First-principles data

Mn2Se3 (space group R-3m, No. 166) was studied in r2SCAN, where its crystallographic density Dx equals 5.34 g/cm³, its decomposition energy ΔEd (compound minus competing phases) equals 37 meV/atom, its cohesive energy Ec equals 3.55 eV per atom and its electronic DOS g(EF) equals 0.22 per eV per atom.
Within r2SCAN, Os3AuO9 (space group P6/mmm, No. 191) is found to have a net magnetization of 0.00 μB per atom.
Within r2SCAN, RuLi2Cs4P4 (space group P-42m, No. 111) is found to have an enthalpy of formation of -0.49 eV per atom.
Within r2SCAN, U3As2P (space group P-3m1, No. 164) is found to have an enthalpy of formation of -1.25 eV per atom.
Within r2SCAN+U, Fe3LiO5 (space group P21, No. 4) is found to have a largest atomic magnetic moment of 3.69 μ_B, a saturation magnetization of 0.00 T and an energy by which FM order is favored over the best competing order of -293 meV per magnetic atom.
Within PBE, Ir2TmB2 (space group Fddd, No. 70) is found to have an enthalpy of formation of -0.72 eV per atom.
Within r2SCAN, VMg4O5 (space group I4/mmm, No. 139) is found to have a crystallographic density Dx of 4.01 g/cm³, a decomposition energy ΔEd (compound minus competing phases) of 15 meV/atom and a cohesive energy Ec of 5.38 eV per atom.
LaCrN3 (space group Pm-3m) was studied in PBE, where its atomic volume equals 11.3 Å3/atom.
Within PBE, V3Ti2N2H4 (space group I4/mmm, No. 139) is found to have an atomic volume of 8.3 Å3/atom.
TlKBr2 (space group R-3m, No. 166) was studied in HSE06, where its calculated smallest valence-to-conduction band separation at the same k-point equals 4.11 eV.
post-perovskite PtCaO3 was studied in HSE06, where its net magnetization equals 0.00 μB per atom.
Within r2SCAN, NaCuNb2S4 (space group P3m1) is found to have an atomic volume of 17.1 Å3/atom.
Within r2SCAN, BiCaLi (space group F-43m, No. 216) is found to have an atomic volume of 31.4 Å3/atom.
Within a study of an altermagnet's splitting in HSE06 (with r2SCAN's k-mesh correction), Cu2La2O5 (space group I41/amd, No. 141) (remark: from a coarse k-mesh) is found to have a HSE06 mean altermagnetic band splitting of 0.023 eV.
Fe3Na2O4N (space group P21, No. 4) was studied in r2SCAN, where its enthalpy of formation equals -1.42 eV per atom.
Within LDA, CaMnO3 (space group Pnma) is found to have an atomic volume of 9.7 Å3/atom.
Within r2SCAN, CrAlF6 (space group Imma, No. 74) is found to have a bulk modulus B of 72 GPa.
MoFeO4 (space group I-4m2, No. 119) was studied in r2SCAN+U, where its atomic volume equals 26.4 Å3/atom.
Within vdW-DF3-opt2, RbCsO (space group R-3m, No. 166) is found to have a calculated difference between the minimum direct gap and the fundamental band gap of the freestanding monolayer of 0.36 eV, a monolayer ionization potential of 2.05 eV, a vacuum potential step across an isolated monolayer of 0.35 eV, a calculated bulk-to-monolayer band-gap widening of -0.55 eV and an isolated-layer net areal moment density m/A of 0 μB per nm².
Within PBE, TiSe2 (space group P-3m1, No. 164) (nonmagnetic calculation) is found to have an enthalpy of formation of -1.12 eV per atom.
Ta2NaRbO6 (space group R3m, No. 160) was studied in r2SCAN, where its enthalpy of formation equals -2.84 eV per atom.
Within r2SCAN, NiCs2P2 (space group Cmcm, No. 63) is found to have a crystallographic density Dx of 4.26 g/cm³, a decomposition energy ΔEd (compound minus competing phases) of -44 meV/atom and a cohesive energy Ec of 3.15 eV per atom.
Within r2SCAN, Ga3NiCoLi3 (space group R3m, No. 160) is found to have a crystallographic density Dx of 5.80 g/cm³, a decomposition energy ΔEd (compound minus competing phases) of 68 meV/atom, a cohesive energy Ec of 3.09 eV per atom and an electronic DOS g(EF) of 0.42 per eV per atom.
Within r2SCAN, PdOs5Re4 (space group Amm2, No. 38) (nonmagnetic calculation) is found to have a bulk modulus B of 395 GPa.
NaBiMn2O6 (space group R3) was studied in HSE06, where its calculated smallest valence-to-conduction band separation at the same k-point equals 2.69 eV.
MoTa4Sb2 (space group I4/mmm, No. 139) was studied in r2SCAN, where its shear modulus equals 79 GPa and its tensile modulus equals 208 GPa.
SOF4 (space group Imm2) was studied in r2SCAN+rVV10, where its atomic volume equals 13.3 Å3/atom.
Within r2SCAN+rVV10, LiHoC2N4 (space group C2/m, No. 12) is found to have a crystallographic density Dx of 3.89 g/cm³ and a decomposition energy ΔEd (compound minus competing phases) of 32 meV/atom.
Within r2SCAN+D4, Si4H11Cl3 (space group P1) is found to have a calculated electronic band gap of 2.92 eV.
Within r2SCAN, VCo2O5 (space group P-1, No. 2) is found to have a largest atomic magnetic moment of 2.43 μ_B, a saturation magnetization of 0.00 T and an energy by which FM order is favored over the best competing order of -13 meV per magnetic atom.
Ga4Fe8Th (space group I4/mmm, No. 139) was studied in r2SCAN, where its net magnetization equals 1.51 μB per atom.
Within PBEsol, InAg2Li4 (space group C2/m, No. 12) is found to have a net magnetization of 0.00 μB per atom.